Relaxed structures from a DFT study of the reaction AlCl3* → AlCl2* + Cl* on Al/Co-terminated CoAl(110) precovered with 3.3 CH2CHCH2 per nm²

They can include metastable forms and reference structures, such as a clean host or a free molecule. Learned potentials proposed many of the starting structures, and made any amorphous part.

A slab (Al32C9Co32H15), relaxed in rev-vdW-DF2 with the first 32 atoms held:
88
Lattice="9.8332 0 0 -3.2777 9.2708 0 0 0 22.5" pbc="T T F"
Al 0 0 6
Co 2.458 0 6
Al 4.917 0 6
Co 7.375 0 6
Co -0.819 2.318 6
Al 1.639 2.318 6
Co 4.097 2.318 6
Al 6.555 2.318 6
Al -1.639 4.635 6
Co 0.819 4.635 6
Al 3.278 4.635 6
Co 5.736 4.635 6
Co -2.458 6.953 6
Al 0 6.953 6
Co 2.458 6.953 6
Al 4.917 6.953 6
Co 0.819 1.159 8.007
Al 3.278 1.159 8.007
Co 5.736 1.159 8.007
Al 8.194 1.159 8.007
Al 0 3.477 8.007
Co 2.458 3.477 8.007
Al 4.917 3.477 8.007
Co 7.375 3.477 8.007
Co -0.819 5.794 8.007
Al 1.639 5.794 8.007
Co 4.097 5.794 8.007
Al 6.555 5.794 8.007
Al -1.639 8.112 8.007
Co 0.819 8.112 8.007
Al 3.278 8.112 8.007
Co 5.736 8.112 8.007
Co 2.466 0.001 10.006
Co -0.823 2.329 10
Al 1.642 2.318 10.022
Co 4.109 2.294 9.978
Al 6.55 2.327 10.033
Co 0.804 4.642 9.988
Al 3.278 4.631 9.994
Co 5.756 4.632 9.994
Al 0.014 6.949 10.038
Co 7.374 6.946 9.996
Co 2.446 6.97 9.998
Al 4.926 6.961 10.026
Al -3.276 9.268 10.035
Co 4.095 9.267 9.992
Al 8.195 4.628 10.061
Al 1.637 9.261 10.068
Al 8.211 1.168 11.947
Co 2.465 3.468 11.926
Co 4.112 5.795 11.91
Al 4.848 3.499 12.006
Al 1.718 5.756 12.031
Al 6.565 5.759 12.047
Al -1.641 8.087 11.952
Al 3.304 8.112 12.047
Co 0.826 1.157 12.068
Al 3.296 1.156 12.066
Co 5.773 1.191 12.057
Co 7.338 3.435 12.135
Al 0.028 3.476 12.054
Co -0.784 5.805 12.065
Co 5.758 8.119 12.124
Co 0.803 8.07 12.154
C -2.974 8.784 13.943
C 6.052 1.487 14.041
C 7.106 2.513 14.041
C 0.647 6.877 14.011
C 0.674 0.928 14.062
C 6.798 3.905 14.077
C -0.522 5.997 14.06
C 5.536 8.243 14.133
H -2.162 8.086 14.198
C 0.612 8.297 14.167
H 5.755 4.163 14.316
H 1.607 6.391 14.261
H 8.085 2.212 14.436
H 6.368 0.557 14.534
H 5.114 1.834 14.503
H -0.299 5.022 14.515
H 4.789 8.931 14.546
H 1.641 1.1 14.551
H -0.083 1.549 14.558
H 7.51 4.57 14.566
H -1.39 6.444 14.571
H 5.466 7.248 14.582
H -0.311 8.735 14.565
H 1.498 8.769 14.587
